DFT results

HgCdSTe (space group R3m, no. 160) was studied in CHGNet 0.3.0 (machine-learned potential), where its volume equals 31.0 Å³ per atom.
Within PBEsol, Cs4MnAs2Cl12 (space group R-3m, no. 166) (under uniaxial strain of -1.5% in the [1-100] direction) is found to have a net magnetic moment of 0.26 μB per atom.
Within PBEsol, La2HgGeO6 (space group P4/mmm) is found to have a density of 7.925 g/cm³, a mean distance to the nearest neighbour of 2.123 Å, a lattice constant a of 4.080 Å, a lattice constant c of 8.146 Å and a mean distance from the Hg site to its 6 nearest neighbours of 2.130 Å.
Within PET-MAD-S 1.6 (machine-learned potential), ordered Mg0.5Zn0.5 (space group Pm-3m, no. 221) (2.5 GPa) is found to have a volume of 16.5 Å³ per atom.
Ca2In2O5 (space group Ima2, no. 46) was studied in r²SCAN, where its volume equals 14.2 Å³ per atom.
CdBe4S4Te (space group R3m, no. 160) was studied in PBE, where its formation energy equals -0.70 eV per atom.
ordered Sn0.3Si0.7 (space group R3m, no. 160) (-2.4% (0001) biaxial strain) was studied in r²SCAN, where its volume equals 23.4 Å³ per atom.
Within LDA, Hf2Zr2C3N (space group R-3m) (remark: doubtful: it includes the strain energy of another functional's geometry) is found to have a formation energy of -1.31 eV per atom.
Ti2WVO8 (space group Cmmm, no. 65) was studied in WC (remark: not the ground state), where its volume equals 10.5 Å³ per atom.
fluorite-type SiO2 (space group Fm-3m) was studied in PBE, where its energy relative to the Pna21 structure equals 1271 meV/atom.
Within PBE+D3(BJ), ordered Sn1.5Ge1.5N4 (space group R-3m, no. 166) (+0.75% (0001) biaxial strain) is found to have a calculated band gap of 0.96 eV.
Ba3ZrTi2O9 (space group Pmm2, no. 25) was studied in PBE, where its calculated band gap equals 2.13 eV.